DFT results

diamond cubic Si (space group Fd-3m), Al on Si's site next to interstitial O, net spin 0 μB at charge +1 and 1 μB at charge 0 / HSE06 hybrid DFT (remark: one charge is never the lowest (negative U); one vibration describes it poorly; from an extrapolated curve; such barriers missed their lab check, and real ones can be far lower) / classical barrier for electron capture at charge state +1 (configuration-coordinate diagram): 0.01 eV / ΔEb for e⁻ capture (Marcus), initial charge state +1: 0.00 eV / Marcus-theory energy barrier to hole capture, initial charge 0: 0.07 eV
B4 ZnO, defect pair of a Zn vacancy and O-site N, spin magnetic moments of 1 and 2 μB in charge states 0 and -1, respectively, metastable in charge state 0 / DD-r2SCAN (remark: one charge is never the lowest (negative U); may be a broken-symmetry spin state; the carrier changes its orbital on the way; from an extrapolated curve; such barriers missed their lab check, and real ones can be far lower) / classical h⁺ capture barrier (CCD curve crossing, q_initial = -1): 0.07 eV